With r²SCAN+rVV10, we obtain for Ba3TbInS6 (R-3c) a VB1–VB2 splitting of 0.00 eV.

Calculations on Sc$_3$KCs$_2$F$_{12}$ (R$\bar{3}$m) with DFT (r2SCAN) yield a VB1–VB2 splitting of 0.00 eV.

Calculations on MgSb$_2$Te$_4$ (R$\bar{3}$m) with r²SCAN+rVV10 yield a VB1–VB2 splitting of 0.76 eV.

With r²SCAN+rVV10, we obtain for K$_2$RbCs$_3$H$_6$ (C2/m) a VB1–VB2 splitting of 0.06 eV.

Calculations on AgCsSiAs$_2$ (Cmme) with r²SCAN+rVV10 yield a VB1–VB2 splitting of 0.34 eV.

With DFT (r2SCAN), we obtain for PrCrO4Cl (C2/m) a VB1–VB2 splitting of 0.28 eV.

With r²SCAN+rVV10, we obtain for RbNa3Ag2Sb2 (Pm) a VB1–VB2 splitting of 0.07 eV.

Calculations on BaZnOS (Pca21) with DFT (r2SCAN) yield a VB1–VB2 splitting of 0.00 eV.

With r²SCAN+rVV10, we obtain for carbon oxysulfide (R3m) a VB1–VB2 splitting of 0.34 eV.

Calculations on Bi$_2$HgK$_2$Cs$_2$ (R$\bar{3}$m) with r²SCAN+rVV10 yield a VB1–VB2 splitting of 0.10 eV.

Calculations on W3MoTe4Se4 (P3m1) with r²SCAN+rVV10 yield a VB1–VB2 splitting of 0.13 eV.

Calculations on WTiCaO$_6$ (P$\bar{3}$1c) with DFT (r2SCAN) yield a VB1–VB2 splitting of 0.02 eV.

Calculations on monoclinic RbNa<sub>2</sub>ScCl<sub>6</sub> (No. 5) with r²SCAN+rVV10 yield a VB1–VB2 splitting of 0.00 eV.

Calculations on PaTl$_2$RbF$_8$ (I$\bar{4}$m2) with DFT (r2SCAN) yield a VB1–VB2 splitting of 0.00 eV.

Calculations on Ho$_2$C$_3$O$_9$ (I2$_1$3) with DFT (r2SCAN) yield a VB1–VB2 splitting of 0.00 eV.

With DFT (r2SCAN), we obtain for TbLiSe$_2$ (R$\bar{3}$m) a VB1–VB2 splitting of 0.04 eV.

Calculations on TcLaLi$_2$N$_4$ (Pmn2$_1$) with DFT (r2SCAN) yield a VB1–VB2 splitting of 0.00 eV.

With r²SCAN+rVV10, we obtain for RbK2BAs2 (C2/c) a VB1–VB2 splitting of 0.06 eV.

Calculations on ScAg$_3$Y$_2$Te$_6$ (C2/m) with r²SCAN+rVV10 yield a VB1–VB2 splitting of 0.00 eV.

Calculations on CuCsPS$_3$ (P2$_1$/c) with r²SCAN+rVV10 yield a VB1–VB2 splitting of 0.00 eV.

Calculations on C18H17BrO2S (P-1) with r²SCAN+rVV10 yield a VB1–VB2 splitting of 0.00 eV.

Calculations on CoLiK$_2$Cl$_6$ (P$\bar{3}$m1) with r²SCAN+U+rVV10 yield a VB1–VB2 splitting of 0.19 eV.

Calculations on RaZrN2 (P4/nmm) with DFT (r2SCAN) yield a VB1–VB2 splitting of 0.00 eV.

With DFT (r2SCAN), we obtain for cubic TaThN$_3$ a VB1–VB2 splitting of 0.00 eV.